First-principles data

ωB97M-V//r2SCAN+rVV10 gives the reaction O-H* + Mo(NtBu)2(NMe2)2 → O-Mo(NtBu)2(NMe2)* + HNMe2 (Mo(NtBu)2(NMe2)2 = bis(tert-butylimido)bis(dimethylamido)molybdenum) at a full inhibitor layer of (dimethylamino)trimethylsilane (bound by SiMe3(NMe2) + H* → SiC3H9* + C2H7N; 2.8 per nm²) on amorphous SiO₂ film surface with an areal OH density of 4.1/nm² (lateral cell area: 1.45 nm²) (remark: not checked against measurements; one patch of a glass that a learned potential made; the slab has a lower form) a TS energy relative to separated reactants of 1.17 eV, a ΔE‡ (from the adsorbed state) of 2.00 eV, an E(adsorbed products) − E(separated reactants) of 1.12 eV and a ΔEr for non-interacting reactants going to non-interacting products of 0.63 eV.